DFT results

A free-standing (0001) slab, 0.85 nm thick, of hexagonal ruthenium (Ru) (space group P6_3/mmc) (4 monolayers) was studied in RPBE on rescaled r2SCAN geometries (remark: this method missed its lab check on elements' work functions), where its work function equals 4.80 eV.
bare rutile GeO2(110) was studied in r2SCAN on r2SCAN+rVV10 geometries, where its electronic dielectric constant (in the middle of a thin slab, along its normal) equals 3.9.